First-principles data

Formula, Symmetry, Case, Method, Remark, Result
BaAu2SiSe3S, #1, hole carriers, r²SCAN + SOC, "The undoped crystal's own electrons and holes change the coefficient by 10 μV/K or more up to 10¹⁸ per cm³ at 900 K, and the second set's often at heavier doping and lower temperature too. Those values hang on the gap, and on giving electrons and holes the same relaxation time. r2SCAN usually makes a gap too narrow. HSE06 gives these bands a gap of 1.41 eV", maximum PF/τ at room temperature 3.6 ×10¹⁰ W/(m K² s); maximum PF/τ at 600 K 9.2 ×10¹⁰ W/(m K² s); maximum PF/τ at 900 K 15 ×10¹⁰ W/(m K² s)
C54 RuAl2, -, hole carriers, HSE06 + SOC, -, peak relaxation-time-normalized power factor at 900 K with S at least 100 μV K⁻¹ in absolute value 11 ×10¹⁰ W/(m K² s)
GaGeTe, R-3m, holes, r²SCAN + SOC, "The undoped crystal's own electrons and holes change the coefficient by 10 μV/K or more up to 10¹⁸ per cm³ at 600 K and up to 10¹⁹ at 900 K, and the second set's often at heavier doping and lower temperature too. Those values, of which some even have their sign reversed, hang on the gap, and on giving electrons and holes the same relaxation time. r2SCAN usually makes a gap too narrow. HSE06 gives these bands a gap of 0.80 eV", maximum PF/τ at room temperature 2.9 ×10¹⁰ W/(m K² s); maximum PF/τ at 600 K 8.0 ×10¹⁰ W/(m K² s); maximum PF/τ at 900 K 14 ×10¹⁰ W/(m K² s)
zinc scandium rhodium oxide ZnScRhO4, #74, electron transport, HSE06 + SOC, -, maximum PF/τ at room temperature 8.8 ×10¹⁰ W/(m K² s); maximum PF/τ at 600 K 26 ×10¹⁰ W/(m K² s); maximum PF/τ at 900 K 46 ×10¹⁰ W/(m K² s)
YAg2SbS4, P2/m, electrons, HSE06 + SOC, -, peak relaxation-time-normalized power factor at room temperature with S at least 100 μV K⁻¹ in absolute value 5.5 ×10¹⁰ W/(m K² s); peak relaxation-time-normalized power factor at 600 K with S at least 100 μV K⁻¹ in absolute value 38 ×10¹⁰ W/(m K² s)
TaMnCoAl intermetallic, #216, electron transport, HSE06 + SOC, -, maximum PF/τ at room temperature 19 ×10¹⁰ W/(m K² s); maximum PF/τ at 600 K 62 ×10¹⁰ W/(m K² s); maximum PF/τ at 900 K 100 ×10¹⁰ W/(m K² s)
CuScSb2S5, #36, electron transport, r²SCAN + SOC, "The undoped crystal's own electrons and holes change the coefficient by 10 μV/K or more up to 10¹⁸ per cm³ at 900 K, and the second set's often at heavier doping and lower temperature too. Those values hang on the gap, and on giving electrons and holes the same relaxation time. r2SCAN usually makes a gap too narrow. HSE06 gives these bands a gap of 1.53 eV", maximum PF/τ at room temperature 6.0 ×10¹⁰ W/(m K² s); maximum PF/τ at 600 K 18 ×10¹⁰ W/(m K² s); maximum PF/τ at 900 K 29 ×10¹⁰ W/(m K² s)
scandium tantalum iridium antimonide ScTaIr2Sb2, #31, electron transport, r²SCAN + SOC, "The undoped crystal's own electrons and holes change the coefficient by 10 μV/K or more up to 10¹⁹ per cm³ at 900 K, and the second set's often at heavier doping and lower temperature too. Those values hang on the gap, and on giving electrons and holes the same relaxation time. HSE06 gives these bands a gap of 1.12 eV", maximum PF/τ at room temperature 4.5 ×10¹⁰ W/(m K² s); maximum PF/τ at 600 K 14 ×10¹⁰ W/(m K² s); maximum PF/τ at 900 K 24 ×10¹⁰ W/(m K² s)
Ba3AsN, #194, hole carriers, r²SCAN + SOC, "The undoped crystal's own electrons and holes change the coefficient by 10 μV/K or more up to 10¹⁸ per cm³ at 900 K, and the second set's often at heavier doping and lower temperature too. Those values hang on the gap, and on giving electrons and holes the same relaxation time. r2SCAN usually makes a gap too narrow. HSE06 gives these bands a gap of 1.40 eV", peak relaxation-time-normalized power factor at room temperature with S at least 100 μV K⁻¹ in absolute value 2.3 ×10¹⁰ W/(m K² s)
ordered Ge0.125Si0.875, #215, electron transport, HSE06 + SOC, -, peak relaxation-time-normalized power factor at room temperature with S at least 100 μV K⁻¹ in absolute value 6.3 ×10¹⁰ W/(m K² s); peak relaxation-time-normalized power factor at 600 K with S at least 100 μV K⁻¹ in absolute value 28 ×10¹⁰ W/(m K² s)
ordered Sr0.5Ca0.5CrO4, #119, electron transport, r²SCAN + SOC, -, maximum PF/τ at room temperature 4.7 ×10¹⁰ W/(m K² s); maximum PF/τ at 600 K 12 ×10¹⁰ W/(m K² s); maximum PF/τ at 900 K 18 ×10¹⁰ W/(m K² s)
GeNb2O6, #9, hole carriers, r²SCAN + SOC, -, maximum PF/τ at room temperature 8.4 ×10¹⁰ W/(m K² s); maximum PF/τ at 600 K 14 ×10¹⁰ W/(m K² s); maximum PF/τ at 900 K 16 ×10¹⁰ W/(m K² s)
ZnZr(SO4)3, #161, electron transport, r²SCAN + SOC, "The electrons are so heavy that they may hop rather than move in bands, which the calculation assumes", maximum PF/τ at room temperature 6.9 ×10¹⁰ W/(m K² s); maximum PF/τ at 600 K 5.8 ×10¹⁰ W/(m K² s); maximum PF/τ at 900 K 5.1 ×10¹⁰ W/(m K² s)
hafnium pentatelluride (HfTe5), #63, hole carriers, r²SCAN + SOC, "The undoped crystal's own electrons and holes change the coefficient by 10 μV/K or more up to 10¹⁹ per cm³ at 300 K, up to 10²⁰ at 600 K and up to 10²⁰ at 900 K, and the second set's often at heavier doping and lower temperature too. Those values, of which some even have their sign reversed, hang on the gap, and on giving electrons and holes the same relaxation time. r2SCAN can close a real gap. HSE06 gives these bands a gap of 0.06 eV", maximum PF/τ at room temperature 9.6 ×10¹⁰ W/(m K² s); maximum PF/τ at 600 K 24 ×10¹⁰ W/(m K² s); maximum PF/τ at 900 K 36 ×10¹⁰ W/(m K² s)
c-hafnium(IV) nitride, -, hole carriers, HSE06 + SOC, -, peak relaxation-time-normalized power factor at 600 K with S at least 100 μV K⁻¹ in absolute value 18 ×10¹⁰ W/(m K² s)
ordered Ga0.25Al0.75N, #8, hole carriers, HSE06 + SOC, -, peak relaxation-time-normalized power factor at room temperature with S at least 100 μV K⁻¹ in absolute value 12 ×10¹⁰ W/(m K² s)
C6H8Cl2N2O2Zn, #7, electron transport, HSE06 + SOC, "The electrons are so heavy that they may hop rather than move in bands, which the calculation assumes", maximum PF/τ at room temperature 3.8 ×10¹⁰ W/(m K² s); maximum PF/τ at 600 K 2.9 ×10¹⁰ W/(m K² s); maximum PF/τ at 900 K 2.5 ×10¹⁰ W/(m K² s)
NaBaSbS3, #14, hole carriers, HSE06 + SOC, -, maximum PF/τ at room temperature 4.7 ×10¹⁰ W/(m K² s); maximum PF/τ at 600 K 10 ×10¹⁰ W/(m K² s); maximum PF/τ at 900 K 13 ×10¹⁰ W/(m K² s)
cesium strontium niobium oxide CsSr2Nb3O10, #123, hole carriers, HSE06 + SOC, -, maximum PF/τ at room temperature 24 ×10¹⁰ W/(m K² s); maximum PF/τ at 600 K 41 ×10¹⁰ W/(m K² s); maximum PF/τ at 900 K 51 ×10¹⁰ W/(m K² s)
Al2GeO5, Cmcm, holes, r²SCAN + SOC, -, maximum PF/τ at room temperature 25 ×10¹⁰ W/(m K² s); maximum PF/τ at 600 K 39 ×10¹⁰ W/(m K² s); maximum PF/τ at 900 K 43 ×10¹⁰ W/(m K² s)
strontium tantalum nitride Sr2TaN3, #36, electron transport, HSE06 + SOC, -, maximum PF/τ at room temperature 4.4 ×10¹⁰ W/(m K² s); maximum PF/τ at 600 K 13 ×10¹⁰ W/(m K² s); maximum PF/τ at 900 K 25 ×10¹⁰ W/(m K² s)
cesium hexafluoroplatinate(IV) (Cs2PtF6), #164, electron transport, HSE06 + SOC, "The electrons are so heavy that they may hop rather than move in bands, which the calculation assumes", maximum PF/τ at room temperature 9.8 ×10¹⁰ W/(m K² s); maximum PF/τ at 600 K 9.7 ×10¹⁰ W/(m K² s); maximum PF/τ at 900 K 8.0 ×10¹⁰ W/(m K² s)
SrMo2O4(AsO4)2, P21/c, electrons, r²SCAN + SOC, -, maximum PF/τ at room temperature 11 ×10¹⁰ W/(m K² s); maximum PF/τ at 600 K 24 ×10¹⁰ W/(m K² s); maximum PF/τ at 900 K 31 ×10¹⁰ W/(m K² s)
barium hafnium sulfide Ba4Hf3S10, #139, hole carriers, r²SCAN + SOC, "The undoped crystal's own electrons and holes change the coefficient by 10 μV/K or more up to 10¹⁹ per cm³ at 900 K, and the second set's often at heavier doping and lower temperature too. Those values hang on the gap, and on giving electrons and holes the same relaxation time. r2SCAN usually makes a gap too narrow. HSE06 gives these bands a gap of 1.43 eV", maximum PF/τ at room temperature 16 ×10¹⁰ W/(m K² s); maximum PF/τ at 600 K 29 ×10¹⁰ W/(m K² s); maximum PF/τ at 900 K 42 ×10¹⁰ W/(m K² s)
silver magnesium tin telluride Ag2MgSnTe4, #82, electron transport, HSE06 + SOC, -, peak relaxation-time-normalized power factor at room temperature with S at least 100 μV K⁻¹ in absolute value 4.9 ×10¹⁰ W/(m K² s)
B32 LiGa, -, hole carriers, r²SCAN + SOC, "The undoped crystal's own electrons and holes change the coefficient by 10 μV/K or more up to 10²⁰ per cm³ at 300 K, up to 10²⁰ at 600 K and up to 10²⁰ at 900 K, and the second set's often at heavier doping and lower temperature too. Those values, of which some even have their sign reversed, hang on the overlap, and on giving electrons and holes the same relaxation time. r2SCAN can close a real gap. HSE06 gives these bands no gap", maximum PF/τ at room temperature 4.4 ×10¹⁰ W/(m K² s); maximum PF/τ at 600 K 14 ×10¹⁰ W/(m K² s); maximum PF/τ at 900 K 26 ×10¹⁰ W/(m K² s)
SrCdBi2, I4/mmm, holes, r²SCAN + SOC, "The undoped crystal's own electrons and holes change the coefficient by 10 μV/K or more up to 10²⁰ per cm³ at 300 K, up to 10²¹ at 600 K and up to 10²¹ at 900 K, and the second set's often at heavier doping and lower temperature too. Those values, of which some even have their sign reversed, hang on the overlap, and on giving electrons and holes the same relaxation time. r2SCAN can close a real gap. HSE06 gives these bands no gap", maximum PF/τ at room temperature 15 ×10¹⁰ W/(m K² s); maximum PF/τ at 600 K 2.8 ×10¹⁰ W/(m K² s)
Hg3TeS2, #9, electron transport, r²SCAN + SOC, "The undoped crystal's own electrons and holes change the coefficient by 10 μV/K or more up to 10¹⁸ per cm³ at 300 K, up to 10¹⁹ at 600 K and up to 10¹⁹ at 900 K, and the second set's often at heavier doping and lower temperature too. Those values hang on the gap, and on giving electrons and holes the same relaxation time. r2SCAN usually makes a gap too narrow", maximum PF/τ at room temperature 0.93 ×10¹⁰ W/(m K² s); maximum PF/τ at 600 K 2.4 ×10¹⁰ W/(m K² s); maximum PF/τ at 900 K 4.8 ×10¹⁰ W/(m K² s)
Sr2CaBi2 intermetallic, #164, electron transport, HSE06 + SOC, -, peak relaxation-time-normalized power factor at room temperature with S at least 100 μV K⁻¹ in absolute value 1.1 ×10¹⁰ W/(m K² s); peak relaxation-time-normalized power factor at 600 K with S at least 100 μV K⁻¹ in absolute value 4.2 ×10¹⁰ W/(m K² s)
magnesium titanium nitride MgTiN2, #62, hole carriers, HSE06 + SOC, -, maximum PF/τ at room temperature 3.4 ×10¹⁰ W/(m K² s); maximum PF/τ at 600 K 9.5 ×10¹⁰ W/(m K² s); maximum PF/τ at 900 K 17 ×10¹⁰ W/(m K² s)
K2NaInP2, Ibam, holes, r²SCAN + SOC, -, maximum PF/τ at room temperature 7.7 ×10¹⁰ W/(m K² s); maximum PF/τ at 600 K 17 ×10¹⁰ W/(m K² s); maximum PF/τ at 900 K 24 ×10¹⁰ W/(m K² s)
C6H12Cl2GeSe2, #36, hole carriers, r²SCAN + SOC, -, maximum PF/τ at room temperature 43 ×10¹⁰ W/(m K² s); maximum PF/τ at 600 K 66 ×10¹⁰ W/(m K² s); maximum PF/τ at 900 K 79 ×10¹⁰ W/(m K² s)